When the orthorhombic Bi$_2$SeO$_6$ (110) surface (Ccce) (d$_{slab}$ = 8.0 Å) is calculated with GGA-PBEsol, the E$_{vac}$ − E$_{CBM}$ is 4.00 eV. We ran HISS on triclinic TiVO$_4$ (P-1) and found that its calculated energy separation between the highest filled and lowest empty states is 3.956 eV and its largest on-site spin moment is 0.800 μB. When hexagonal PdNiGe (P-62m) is calculated with HSE, the calculated band-gap energy is 0.00 eV. We ran r²SCAN on a boron-for-oxygen substitution in cubic MgZr$_3$O (Pm-3m) (1-in-8 replacement) and found that its calculated energy separation between the highest filled and lowest empty states is 0.000 eV.